Calculated properties

compound	case	method	remark	result
decomposition of chemisorbed or physisorbed SiH2N(CH3)2 to surface-bound SiHN(CH3)2 and H on Ni/Si-terminated NiSi(111)	-	optB88-vdW//rev-vdW-DF2	not checked against measurements	reaction energy E_rxn, non-interacting separate adsorbates -0.39 eV
a-Si3N4 with 4.3 NH2/nm² and 4.3 NH/nm²	reaction [C2H2N3]* + HfCl4 → Cl* + [C2H2N3]HfCl3 at a full inhibitor layer of 1,2,4-triazole (bound by triazole + NH2* → C2H2N3* + NH3; 3.4 per nm²), less one molecule per cell,, surface cell area 1.16 nm²	optB88-vdW//r2SCAN+rVV10	not checked against measurements; its edge-sharing tetrahedra may be unusually reactive; one patch of a glass that a learned potential made; the slab has a lower form	energy of the adsorbed products relative to the separated reactants -0.71 eV; reaction energy to the fully separated products, referenced to the separated reactants 0.22 eV
clean Mo(110)	reaction MoCl5 → MoCl4* + Cl* at a full inhibitor layer of trichloro(propyl)silane (bound by Si(nPr)Cl3 → SiC3H7* + 3 Cl*; 2.0 per nm²), less one molecule per cell,, surface cell area 1.54 nm²	r2SCAN+rVV10	not checked against measurements; the inhibitors move aside, over an unknown barrier; the reference layer relaxed to a lower form	energy of the adsorbed products relative to the separated reactants -5.78 eV
the reaction CH2C(CH)CH2O* + O* → CH2C(C)CH2O* + OH* on Ru(10-15)	-	r2SCAN+rVV10//rev-vdW-DF2	not checked against measurements	reaction energy E_rxn, non-interacting separate adsorbates -0.32 eV
dissociation of SiHN(CH3)2* into SiN(CH3)2* and H* on Si-terminated hexagonal MoSi2(10-11)	-	optB88-vdW//rev-vdW-DF2	not checked against measurements	reaction energy E_rxn, non-interacting separate adsorbates -0.25 eV
adsorbate-free Si(001)-(2×1) strained biaxially by −1.5% in the surface plane	reaction In (second layer) + Si (top layer) → In (top layer) + Si (second layer) (direct exchange between the top two layers; the two bonded atoms swap places directly, with no adatom or vacancy to help), 2.29 nm² supercell	HSE06-D3(BJ)//r2SCAN+rVV10	not checked against measurements; its electronic state is in doubt; the surface rearranged as it relaxed	energy of the products relative to the reactants -0.69 eV
silicon (100) surface, 2×1 dimer reconstruction, with one chlorine atom on each dimer atom	reaction Cl* + Si2H6 → SiH3* + SiH3Cl, surface cell area 1.18 nm²	rev-vdW-DF2//r2SCAN+rVV10	not checked against measurements	reaction energy to the fully separated products, referenced to the separated reactants -0.30 eV
amorphous-phase Y2Si2O7	reaction Y-O + HF → Y-F + H-O of one molecule with one Y-O bond, for one 2.22 Å Y–O linkage taken as typical, its attacked Y having 7 bonds to O and its outgoing O having 1 to Si and 2 to Y, at 100° and 131° to the linkage	r2SCAN on r2SCAN+rVV10 geometries	the same calculation in r2SCAN+rVV10 missed its lab check on reaction energies; a learned potential made the glass; other bonds change too; the search is unsure in glasses with a metal; the molecule falls apart with no barrier; the attacked bond doesn't fully break	energy of the product minus that of the free molecule plus the empty glass -0.44 eV
amorphous Si2N2O with 1.7 NH2, 3.4 OH and 3.4 NH per nm²	reaction N-H* + GeH4 → N-GeH3* + H2, 1.18 nm² cell	r2SCAN+rVV10	not checked against measurements; its edge-sharing tetrahedra may be unusually reactive; one patch of a glass that a learned potential made; the slab has a lower form	energy of the adsorbed products relative to the separated reactants 0.00 eV; reaction energy to the fully separated products, referenced to the separated reactants 0.06 eV; E_des of the gaseous product 0.07 eV
fluorosilicate glass (SiOF) with 7 atomic percent fluorine (model composition Si36F8O68)	reaction Si-O + H2O → Si-OH + H-O of one molecule with one Si-O bond, averaged over 3 representative bonds	PBE0-D3(BJ) on r2SCAN+rVV10 geometries	the same calculation in r2SCAN+rVV10 missed its lab check on reaction energies; the glass is a bond-switching model	energy of the product minus that of the free molecule plus the empty glass 0.41 eV
porous organosilicate glass (SiCOH) with a CH3:Si ratio of 2:3 (Si27C18O45H54 model)	reaction Si-CH3 + H2 → Si-H + CH4 of one molecule with one Si-CH3 bond, attack on Si bonded to 3 O and 1 C, cleaving one 1.84 Å bond to C that carries 3 H and 1 Si, at 109°, 111° and 112° to that bond, site chosen for low TS energy	rev-vdW-DF2 on r2SCAN+rVV10 geometries	the same calculation in r2SCAN+rVV10 missed its lab check on reaction energies; the glass is a bond-switching model	ΔEr (free gas + empty glass → reacted glass + free gaseous byproduct, < 0 if favorable) -0.02 eV
clean Cu(111)	reaction Ru(EtCp)2 → C14H17Ru* + H* (by C-H scission; Ru(EtCp)2 = bis(ethylcyclopentadienyl)ruthenium) at a full inhibitor layer of diethyl sulfide (bound by Et2S → C4H9S* + ½ H2; 2.7 per nm²), surface cell area 1.48 nm²	r2SCAN+rVV10	not checked against measurements; the inhibitors move aside, over an unknown barrier	energy of the adsorbed products relative to the separated reactants 0.32 eV
dissociation of adsorbed CH3CH2CH2 into CH3CH2CH* and H* on Si-terminated C54 TiSi2(111)	-	r2SCAN+rVV10//rev-vdW-DF2	not checked against measurements	reaction energy E_rxn, non-interacting separate adsorbates 0.40 eV
the reaction MoO2Cl2* + H* → MoO2Cl* + HCl* on Si-terminated Mo3Si(110)	-	RPBE//rev-vdW-DF2	this method puts whole depositions too far uphill	reaction energy E_rxn, non-interacting separate adsorbates 0.14 eV
amorphous-phase SiO2	reaction Si-O + H2 → Si-H + H-O of one molecule with one Si-O bond, lowest-lying among such bonds considered	rev-vdW-DF2 on r2SCAN+rVV10 geometries	the same calculation in r2SCAN+rVV10 missed its lab check on reaction energies; a learned potential made the glass	energy of the product minus that of the free molecule plus the empty glass 0.31 eV
amorphous HfO2 with 6.7×10¹⁴ OH/cm²	reaction O-H* + Ru(PhEt)(Et-chd) → O-Ru(Et-chd)(PhEt·H)* (Ru(PhEt)(Et-chd) = (1-ethyl-1,4-cyclohexadiene)(ethylbenzene)ruthenium), surface cell area 1.19 nm²	rev-vdW-DF2//r2SCAN+rVV10	not checked against measurements; one patch of a glass that a learned potential made	ΔEr for forming the adsorbed products from the non-interacting reactants, with the surface annealed -0.08 eV
the reaction SiH2F2* → SiHF2* + H* on Si-terminated NbSi2(10-12)	-	RPBE//rev-vdW-DF2	not checked against measurements	reaction energy E_rxn, non-interacting separate adsorbates -0.28 eV
amorphous TiO2 with 4.1×10¹⁴ OH/cm²	reaction C4H12NOSi* + H* → C4H13NOSi at a full inhibitor layer of bis(dimethylamino)dimethylsilane (bound by SiMe2(NMe2)2 + H* → SiC4H12N* + C2H7N; 2.0 per nm²), surface cell area 1.46 nm²	optB88-vdW//r2SCAN+rVV10	r2SCAN+rVV10 missed its lab check on layers' densities and losses; one patch of a glass that a learned potential made	reaction energy ΔE, products in the adsorbed state 0.05 eV; reaction energy after desorption of the gaseous product 1.60 eV; E_des of the gaseous product 1.55 eV
CH3CNHCH3(ads) → CH3CNHCH2(ads) + H(ads) on the Rh(111) surface	-	r2SCAN+rVV10//rev-vdW-DF2	not checked against measurements; the slab's lower magnetic state isn't used	reaction energy E_rxn, non-interacting separate adsorbates -0.05 eV
otherwise H-saturated 4H-SiC(11-20)	reaction H(g) + CH3* → CH4(g) (abstraction by a radical) at a surface Si atom, neighbouring C atom carrying H, lateral cell area 1.07 nm²	r2SCAN+rVV10	not checked against measurements	reaction energy with both reactants and products at infinite separation -1.07 eV
reaction Ru(cyclo[C(CHCH3)CHCHCHCH])* → Ru* + cyclo[C(CHCH3)CHCHCHCH]* on Al-terminated RuAl(100) precovered with 7.4 Al per nm²	supercell area of 1.07 nm²	RPBE//rev-vdW-DF2	this method puts whole depositions too far uphill; an adsorbed state may be short-lived	reaction energy E_rxn, non-interacting separate adsorbates 1.31 eV
amorphous-phase Ta3N5	reaction Ta-N + H2O → Ta-OH + H-N of one molecule with one Ta-N bond, attack at the Ta of one TaN4 unit, 1.91 Å bond taken as typical, leaving N shared by 3 Ta at 109° and 133° to this bond	rev-vdW-DF2 on r2SCAN+rVV10 geometries	the same calculation in r2SCAN+rVV10 missed its lab check on reaction energies; a learned potential made the glass; other bonds change too; the search is unsure in glasses with a metal; the molecule splits at another bond first; the attacked bond doesn't fully break	energy of the product minus that of the free molecule plus the empty glass -1.31 eV
elementary step Al(N(CH3)2)3Cl* → Al(N(CH3)2)2Cl* + N(CH3)2* over the Al-terminated (110) surface of Al3Ta	-	RPBE//rev-vdW-DF2	this method puts whole depositions too far uphill	reaction energy E_rxn, non-interacting separate adsorbates -1.22 eV
TiN(100) (clean surface)	reaction [C6H6N]* + MoO2Cl2 → Cl* + [C6H6N]MoO2Cl at a full inhibitor layer of aniline (bound by aniline → C6H6N* + ½ H2; 4.5 per nm²), surface cell area 1.78 nm²	optB88-vdW//r2SCAN+rVV10	not checked against measurements; in the adsorbed product the ligand only bridges to the surface	energy of the adsorbed products relative to the separated reactants -1.43 eV
the reaction AlH(CH3)Cl* → AlHCl* + CH3* on Al-terminated θ-CuAl2(001)	-	rev-vdW-DF2	this method puts whole depositions too far uphill	reaction energy E_rxn, non-interacting separate adsorbates 0.26 eV
the reaction SiH2F* → SiHF* + H* on Si-terminated CoSi2(111)	-	RPBE//rev-vdW-DF2	not checked against measurements	reaction energy E_rxn, non-interacting separate adsorbates -0.33 eV
Ta(NH2)F* → Ta(HF)(NH)* on the N-terminated ε-TaN(10-11) surface	-	r2SCAN+rVV10//rev-vdW-DF2	this method puts whole depositions too far uphill	reaction energy E_rxn, non-interacting separate adsorbates 2.25 eV
amorphous Ta2O5 with 4.7×10¹⁴ OH/cm²	reaction [C4H12NSi]* + Ru(tmm)(CO)3 → [C4H12NSi]Ru(tmm)(CO)2* + CO (Ru(tmm)(CO)3 = tricarbonyl(trimethylenemethane)ruthenium) at a full inhibitor layer of bis(dimethylamino)dimethylsilane (bound by SiMe2(NMe2)2 + H* → SiC4H12N* + C2H7N; 3.1 per nm²), surface cell area 1.27 nm²	rev-vdW-DF2//r2SCAN+rVV10	not checked against measurements; one patch of a glass that a learned potential made; the slab has a lower form	energy of the adsorbed products relative to the separated reactants 1.01 eV; reaction energy to the fully separated products, referenced to the separated reactants 1.19 eV
reaction Pt(CH3)(cod)* → Pt(cod)* + CH3* on Si-terminated PtSi(011) (axes b < a < c)	cod: 1,5-cyclooctadiene	r2SCAN+rVV10//rev-vdW-DF2	this method puts whole depositions too far uphill	reaction energy E_rxn, non-interacting separate adsorbates -1.54 eV
scission of surface-bound CHCHC into surface-bound CHC and CH on Co(0001)	-	rev-vdW-DF2	not checked against measurements	reaction energy E_rxn, non-interacting separate adsorbates -0.07 eV